one Re atom on suspended single-layer 1T-PtS2 with a closest-spaced pair of V_S, one per face
functional: rev-vdW-DF2 on r²SCAN+rVV10 geometries
remark: the same calculation in r2SCAN+rVV10 missed its lab check; may not be converged; the empty opening is metastable
transition-state energy relative to the isolated atom, for passage through the sheet: -4.24 eV

hydroxylated m-HfO2(001) at a bridging OH coverage of 7.6 nm⁻², C atom (bonded to H and 2 O) of intact adsorbed HCOOH, θ = 0.95 nm⁻²
functional: r²SCAN on r²SCAN+rVV10 geometries
remark: at best metastable, as a reacted form is lower
Bader atomic charge q(C) in the electronic ground state: 1.64 e

WSi2 (I4/mmm), dissolved V, rich limits set by the pure elements or spontaneous vacancies, ignoring other compounds
functional: PBEsol on r²SCAN geometries
remark: not checked against measurements; may not be converged with the cell's size; this route is in doubt
activation energy for interstitial diffusion at equilibrium under W-rich conditions, referenced to the most stable site: 7.89 eV
activation energy for interstitial diffusion at equilibrium under Si-rich conditions, referenced to the most stable site: 9.22 eV

Al2O3/GaN(0001) interface, N atom (bonded to 1 N at 1.52 Å and 3 Ga at 2.02 to 2.10 Å; 1.6 Å from the defect's centre; 6.4 Å into the GaN from the interface at the N face (000-1) of GaN) at a Ga vacancy (charge +3; 6.1 Å into the GaN from the interface at the Ga face (0001) of GaN) in a stack
functional: PBEsol ΔSCF on HSE06 geometries
remark: atoms' shifts narrowly missed their lab check; one small model of the interface; the glass has partly ordered; atoms move off their sites
N 1s chemical shift relative to the same atom in the absence of the defect: 2.02 eV
N 1s binding-energy shift excluding final-state screening, vs. the same atom with no defect: 2.24 eV
core-hole screening contribution to the N 1s shift with respect to the same atom in the absence of the defect: -0.22 eV

bare RuAl(110), ordered monolayer of the carboxylic acid C13H10O2 (R-COOH → RCOO* + ½ H2, R = biphenyl-4-yl)
functional: r²SCAN+rVV10 on rev-vdW-DF2 geometries
remark: this kind of calculation missed its lab check; r2SCAN+rVV10's magnetism here may be an artefact
more stable of the coverages 3.19 and 3.99 by energy per molecule: 3.99 molecules/nm²

palladium monosilicide (Pnma), rearranged defect that replaces one Pd with C
functional: RPBE + defect scattering theory
remark: not checked against measurements; less reliable, as a host atom has left its site
isotropic average of the dilute-limit defect resistivity per at.%: 35.7 μΩ cm per at.%

one additional O atom incorporated in an amorphous TaB2 matrix, zero-point energy omitted, average of the model structures
functional: PBEsol on rescaled r²SCAN geometries
remark: not checked against measurements; a most stable site has a host atom moved to another place, and a lower one may have been missed; a learned potential made the glass
energy of solution per solute atom at the most favorable site with respect to gas-phase triplet O2: -2.44 eV

complex of one oxygen vacancy and 2 hydrogen atoms near the interface of amorphous SiO2 on single-layer MoS2, in the amorphous SiO2, 1.8 Å away from interface 1
functional: r²SCAN+rVV10
remark: one site in one model; not checked against measurements
passivation reaction energy (negative = exothermic) with H2 molecules as the reservoir, E_F at mid-gap of monolayer MoS2: -1.76 eV